half-Heusler YNiSb, under biaxial strain of +1.6% in the (001) plane | SCAN | strain energy E$_{s}$ 7.203 meV atom⁻¹ | ⟨σ$_{∥}$⟩ (tension positive) 3.571 GPa
C3H5NTe2 in P-1, at 1 GPa | HSE06+D3 | lattice parameter a 5.638 Å | unit-cell parameter b 7.028 Å | lattice constant c 8.263 Å | crystallographic density D$_{x}$ 3.335 g/cm^3 | average nearest-neighbor distance ⟨d$_{NN}$⟩ 1.276 Å | d$_{min}$(C–first shell) 1.087 Å
CdInGaGeN$_{4}$ in I-4, uniaxially strained by -2% along [100] | SOGGA11-X | calculated VBM–CBM gap 3.62 eV
LiAgCrO$_{4}$ in I-4, uniaxially strained by +3.6% along [001] | RS-DDH | calculated smallest direct gap 4.156 eV | median of the optical transition energies 7.543 eV
Pd$_{3}$Sn in Fm-3m | PBEsol+DMFT | maximum dynamically screened moment of a d shell in the paramagnetic state 0.016 μB | maximum equal-time d-shell moment 0.673 μB | QP mass enhancement 1.030
CsK3S2 in P-4m2, on the lattice of CsRb3S2 | r²SCAN | Θ$_{D}$ (elastic) 151.4 K
MnFe$_{6}$Ge$_{6}$ in P6/mmm, uniaxially strained by +2% along [11-20] | GGA-PBEsol | D(E) averaged from about 0.4 eV below to about 0.4 eV above E$_{F}$ 0.901 states/eV per atom | spin polarization near E$_{F}$ -50.03 % | max. atomic spin moment m$_{s}$ 3.591 μB | strain energy E$_{s}$ 3.220 meV atom⁻¹ | σ$_{uniaxial}$ (tensile > 0) 3.858 GPa
MnCu$_{4}$In$_{3}$ in P3m1 | r²SCAN | calculated VBM–CBM gap 0.00 eV